Formula  Symmetry  System  Theory  Remark  Result
monoclinic Zn6S5Te(100)  C2  17.4 Å film  DFT-r2SCAN  -  E_vac − E_VBM 5.9 eV
Ca5Pd2  P-1  Zr substituting for Ca (4-fold site), 1 in 20  DFT-r2SCAN  -  density of electronic states g(E) within roughly 0.4 eV on either side of the Fermi level 0.671 states/eV per atom
tetragonal Sc2SbTe(110)  P4/mmm  8.7 Å film  DFT-PBEsol  -  surface energy 0.5 J m⁻²
hexagonal Al3IrRu2Sc3  P-62m  -  r2SCAN+SOC  -  calculated energy band gap 0.0 eV
orthorhombic NiNaO2(100)  Pmmn  8.4 Å film  DFT-HSE06  doubtful: it includes the strain energy of another functional's geometry  surface energy 0.8 J m⁻²
tetragonal RuNiCaGe2  I-4m2  neutral Ni on the Ge site (Ni_Ge), 25-atom cell  HSE03  -  density of electronic states g(E) within roughly 0.4 eV on either side of the Fermi level 0.409 states/eV per atom
orthorhombic PtNa2Se2(100)  Cmc21  3.7 Å film  DFT-HSE06  -  E_vac − E_VBM 4.6 eV
orthorhombic MnIn2TeO8  Cmmm  -  LDA+U  -  magnetization M 0.2 μ_B/atom
tetragonal Ti8Si(100)  I4/mmm  8.6 Å film  WC  -  E_vac − E_F 2.9 eV
monoclinic Bi3Pd2Sr2(100)  C2/m  5.3 Å film  DFT-r2SCAN  doubtful  E_vac − E_F 2.6 eV
Sr3Rh2Zn  R-3c  La substituting for Sr, 1 in 12  DFT-r2SCAN  -  density of electronic states g(E) within roughly 0.4 eV on either side of the Fermi level 0.442 states/eV per atom
Ru9Ir  P-6m2  -  DFT-PBEsol  doubtful: the average over energy may be far from the value at the Fermi level itself, and can even change the other way  density of electronic states g(E) within roughly 0.4 eV on either side of the Fermi level 0.810 states/eV per atom
monoclinic AgLa3O6  P2/m  -  DFT-r2SCAN  -  a-axis length 3.979 Å; b 5.754 Å; cell length c 6.978 Å; conventional unit cell angle β 104.2 °
tetragonal AuCsH3  I4/mmm  -  PET-MAD-S 1.6 (machine-learned potential)  -  bulk modulus B_0 16 GPa
rhombohedral BiCd2AcO6  R3  -  DFT-HSE06  -  calculated energy separation between the highest filled and lowest empty states 2.317 eV
rhombohedral Ni3Mg2As  R-3m  Cu replacing Ni (Cu_Ni), 1 in 12  DFT-r2SCAN  -  density of electronic states g(E) within roughly 0.4 eV on either side of the Fermi level 0.474 states/eV per atom